* CH3CO* → CH2CO* + H* on Ru(10-15): optB88-vdW//rev-vdW-DF2 (remark: not checked against measurements) ΔEr (each adsorbed species calculated separately) -0.20 eV
* Si2H6* → SiH3SiH2* + H* on Mo(111): rev-vdW-DF2 (remark: not checked against measurements) ΔEr (each adsorbed species calculated separately) -1.57 eV